First-principles data

Cs5CuSb2 (R-3m)
functional: PBEsol
ΔHf: -0.4 eV atom⁻¹

barium zirconate (I4/mcm), Sr at the Zr position, 1 of 8 replaced
functional: HSE06
calculated maximum bandgap in the neighbourhood of the Fermi energy: 3.992 eV
calculated HOMO-LUMO energy gap ΔEHL: 0.000 eV
net spin magnetisation per cell: 2 μB
highest spin magnetic moment among all atomic sites: 0.246 μB
observed: undoped BaZrO3 (cubic perovskite, Pm-3m): band gap 5.3 eV